Calculated properties

Calculations on the P–vacancy complex (P_Si–V_Si) in zinc blende Si₀.₅Ge₀.₅ [F4̄3m, No. 216] (alloy with ordered site occupancy, spin-only moment 0 μ_B at charge state +1, 1 μ_B at charge state 0) with DD-r²SCAN (remark: the same atoms are lower as another defect; the spin is unsure) yield a configuration-coordinate difference ΔQ between the q = +1 and q = 0 equilibrium geometries of 4.08 amu^½ Å and a ΔR_max between charge states +1 and 0 of 0.23 Å. With r²SCAN+rVV10, we obtain for the band of the bend of SiH bonded to three Si (2 modes per cell) at the reacting site before the step Cl* + H* → HCl(g) (at the two atoms of one dimer (Si-Cl and Si-H)) on otherwise clean Si(001)-2×1 (2.4 nm² cell) (remark: not checked against measurements) an IR intensity per cell with the field normal to the surface of 0.7 km/mol. Calculations on a Pd-for-N substitution (Pd_N) in molybdenum mononitride (MoN) [Pnma, No. 62] with DFT (r2SCAN) (remark: not checked against measurements; the perfect host can distort, which makes this less sure) yield a defect formation energy of dissolved Pd, chemical potentials set by bulk Pd and N₂ of 6.14 eV. With RPBE on r²SCAN+rVV10 geometries, we obtain for a shorted capacitor of polar (Pca21) HfO2 (111) between Ru(0001) electrodes (6 cation planes thick, hcp Ru strained to fit the film, abrupt single-domain model, polarization counted from cubic fluorite, with 1/2 O removed and 1/2 N added for each outermost cation at its top interface, polarized toward the top interface) (remark: not checked against measurements; includes any change in the interface's reconstruction) an energy change from the stoichiometric interface (relative to O2 and N2 at 0 K, uncorrected) of 2.00 eV per O replaced. Calculations on the B–Ge complex (B_Al–Ge_Al) in aluminum nitride (AlN) (charge -1, Cs symmetry, local vibrational mode: the only one, mainly a stretch of N-B) with DFT (r2SCAN) yield a vibrational frequency in the harmonic approximation of 1332 cm-1, a mode wavenumber in the harmonic approximation (defect B as B-10 rather than B-11) of 1369 cm-1 and a harmonic LVM frequency for ¹⁵N instead of ¹⁴N at one nitrogen located 1.38 Å from the defect boron of 1313 cm-1. Calculations on gaseous SnCl(NH2) (name: amidochlorotin) with binary-encounter-Bethe (BEB) theory on G0W0 levels//ωB97X-D3(BJ) (remark: not checked against measurements) yield a total ionisation cross section σ_ion for 10 eV electrons of 0.0440 Å², a total ionisation cross section σ_ion for 12 eV electrons of 0.824 Å², a total ionisation cross section σ_ion for 15 eV electrons of 2.58 Å², a total ionisation cross section σ_ion for 20 eV electrons of 5.20 Å², a total ionisation cross section σ_ion for 30 eV electrons of 8.44 Å² and a total ionisation cross section σ_ion for 50 eV electrons of 10.6 Å². With DFT-PBEsol, we obtain for the self-adatom on the (210) surface of face-centered cubic iridium (surface reconstruction not considered) (remark: the same calculation in r2SCAN missed its lab check; this ideal face wouldn't be stable in equilibrium) a barrier height for migration along the [001] direction of 1.64 eV and a migration barrier across [001] of 1.93 eV. Calculations on a 4-atom Sb cluster on monolayer 1T-PtSe2 (lowest form found, unreacted with the surface) with HSE06+D3(BJ)//r²SCAN+rVV10 (remark: the same calculation in r2SCAN+rVV10 missed its lab check) yield an average binding energy per atom of the supported cluster, free-atom reference (positive = bound) of 2.57 eV and a fragmentation energy, N → 2 + 2 atoms, both fragments adsorbed of 2.81 eV. With hybrid DFT (HSE06), we obtain for Al on B's site in h-BN [P63/mmc] (net spin 0 μB at charge 0 and 1 μB at charge -1) (remark: one charge is never the lowest (negative U); from an extrapolated curve; such values missed their lab check) an E(q = -1, R_eq of q = 0) − E(q = -1, R_eq of q = -1) of 1.14 eV. Calculations on the reaction Si2H6* → SiH3SiH2* + H* on Si-terminated MnP-type RhSi(011) (axes b < a < c) precovered with 4.4 CH2CHCH2 per nm² (slab area 1.58 × 10⁻¹⁴ cm² per cell) with rev-vdW-DF2 (remark: this method missed its lab check on clean surfaces' barriers; the barrier may be too high, as the path starts above the reactants' lowest state; the layer rearranges into a higher form than its reference, and a lower one may exist; the saddle is mainly another motion than the bond's breaking) yield an apparent activation energy relative to the gas-phase reactant of 0.75 eV. Calculations on P in an interstitial position (Pᵢ) in iridium oxide (IrO₂) [P4₂/mnm, No. 136] (lowest-energy site, P coordinated by 3 O, host Ir atoms relaxed off their lattice sites, P2(g) reference) with PBEsol on rescaled r²SCAN geometries (remark: not checked against measurements) yield an energy of solution ΔE_sol (ZPE not included) of 1.26 eV and a zero-point-corrected dissolution energy (zero-point term from r²SCAN) of 1.35 eV. Calculations on the Al–C complex (Al_Si–C_N) in β-silicon nitride [P6₃/m, No. 176] (lowest-energy configuration for each charge state) with DD-r²SCAN (remark: not checked against measurements) yield a ΔV_rel (q = +1, E_F = E_V) of 5.8 Å3 and an Ω_rel for q = +1 with E_F at the conduction-band minimum of 8.1 Å3. With DD-r²SCAN, we obtain for a vacancy of Ca in CaF2 [Fm-3m] (net spin 1 μB at charge +1 and 0 μB at charge 0) (remark: one vibration describes it poorly; from an extrapolated curve; such barriers missed their lab check, and real ones can be far lower) a classical electron capture barrier at charge +1 from the configuration coordinate diagram of 2.20 eV and a classical hole trapping barrier from configuration-coordinate potential energy curves, defect charge 0 before capture of 0.06 eV. Calculations on an O atom (neighbours Ga at 1.91 Å (which has 4 O), Zn at 2.06 Å (3 O), Ga at 2.08 Å (5 O), In at 2.16 Å (5 O); 2.48 Å from the defect) at interstitial H (charge -1; as H on metal; nearest metals Zn at 1.6 Å, Ga at 1.8 Å, Ga at 2.4 Å, Ga at 2.8 Å and Ga at 2.9 Å) in amorphous phase of In-Ga-Zn-O with 1:4:1 cation stoichiometry with HSE06 on r²SCAN geometries (remark: such values missed their lab check; a learned potential made the glass; usually not the lowest form at this charge; includes a lasting rearrangement of the glass) yield a ¹⁷O quadrupole coupling constant (C_Q) of -1.94 MHz and a η (EFG) of 0.29. With optB86b-vdW, we obtain for monolayer SnS2 on a polar monolayer of α-In2Se3-type Ga2S3 (1×1 on 1×1 cells, the polar layer strained to fit, the polar layer's dipole away from SnS2, which lies on its sixfold side) (remark: not checked against measurements; this method probably binds layers somewhat too strongly) a binding energy between the layers of 20.29 meV/Å². With transition-state theory with Eckart tunneling on PBE0-D3(BJ)//ωB97X-D3(BJ), we obtain for the gas-phase protolysis SiH(N(CH3)2)3 + HI → SiHI(N(CH3)2)2 + HN(CH3)2 (remark: the same calculation in ωB97M-V missed its lab check on rates; overstated, as the saddle lies below the reactants) a log10(k_∞/cm³ molecule⁻¹ s⁻¹) at 100 °C of -11.5, a log10(k_∞/cm³ molecule⁻¹ s⁻¹) at 200 °C of -12.1, a log10(k_∞/cm³ molecule⁻¹ s⁻¹) at 300 °C of -12.5 and a log10(k_∞/cm³ molecule⁻¹ s⁻¹) at 400 °C of -12.7. With RPBE//r²SCAN+rVV10, we obtain for the removal of one surface atom as CO2(g) on initially bare 4H-SiC(112̄0) after adsorption of 3.7 O per nm² (periodic surface cell, 1.07 nm² in area) (remark: not checked against measurements; a lower structure may exist; a rebuilt layer, which a real surface needn't reach; an upper bound) a lowest-energy removal cost among the sites examined, any ligands taken off the surface of 6.65 eV. Calculations on Sr5Hf4O13 [Cmc21] with DFT (LDA) (remark: not checked against measurements) yield a low-frequency dielectric constant (at 0 K) of 24.7. With DFT (r2SCAN), we obtain for an In atom (bonded to 5 O; to 6 O without the defect; 2.41 Å from the defect) at an O vacancy (charge +2; the missing O was bonded to 4 In; nearest metals In at 2.3 Å, In at 2.4 Å, In at 2.4 Å, Zn at 2.8 Å and In at 3.3 Å) in amorphous phase of In-Ga-Zn-O with 1:1:2 cation stoichiometry (remark: such values missed their lab check, which had only other elements; a learned potential made the glass; includes a lasting rearrangement of the glass) a ¹¹⁵In quadrupolar coupling constant C_Q of -212 MHz and a η (EFG) of 0.65. Calculations on gaseous Cu(acac)(C2Me2) (name: (acetylacetonato)(2-butyne)copper) with G0W0@ωB97X-D3(BJ)//ωB97X-D3(BJ) (remark: not checked against measurements) yield an E_B of occupied level 7 (numbered from the HOMO, degenerate levels grouped) of 10.3 eV, an E_B of occupied level 8 (numbered from the HOMO, degenerate levels grouped) of 10.8 eV, an E_B of occupied level 9 (numbered from the HOMO, degenerate levels grouped) of 11.5 eV, an E_B of occupied level 10 (numbered from the HOMO, degenerate levels grouped) of 12.0 eV, an E_B of occupied level 11 (numbered from the HOMO, degenerate levels grouped) of 12.6 eV and an E_B of occupied level 12 (numbered from the HOMO, degenerate levels grouped) of 13.3 eV. Calculations on the N–Y complex (N_O–Y_Ge) in alpha-quartz germanium dioxide [P3₁21, No. 152] (q = 0, S = 1, approximate C1 symmetry) with r²SCAN on HSE06 geometries (remark: such values missed their lab check; not corrected for spin contamination; values under 150 MHz may be the supercell's) yield an axial ZFS D_SS from the spin-spin interaction alone of 52566 MHz and a magnitude of the zero-field splitting parameter E (spin-spin contribution only) of 98 MHz. With r²SCAN-D4//ωB97X-D3(BJ), we obtain for the gas-phase ion-pair formation e⁻ + Y(NH2)(NMe2)2 → Y(NMe2)2⁺ + NH2⁻ + e⁻ (remark: not checked against measurements) a thermochemical threshold E_th(0 K) of 8.53 eV. With RPBE//rev-vdW-DF2, we obtain for the reaction AlCl2* + CuI* → AlCl2I* + Cu* on Al/Cu-terminated η2-CuAl(001) (axes b < c < a) (remark: the saddle is only one stage's, and another may be higher; DFT didn't follow the whole path) an activation energy relative to the separately adsorbed reactants of 0.33 eV. Calculations on the band of the Si-O stretch of O bonded to Hf and Si (mixed with the bend of OH bonded to Hf and Si; Hf-O stretch of O bonded to Hf and Si; one mode per cell) at the reacting site before the step O-HfCl(OH)2* + H2O → O-Hf(OH)3* + HCl (earlier: HfCl4 binds at O-H and loses Cl as HCl, then H2O replaces the grafted group's Cl with OH, releasing HCl (twice)) on α-cristobalite SiO2(101) with 4.9 single silanols per nm² (1.6 nm² cell) with rev-vdW-DF2 (remark: such values missed their lab check in r2SCAN+rVV10) yield a vibrational frequency in the harmonic approximation of 1011 cm-1.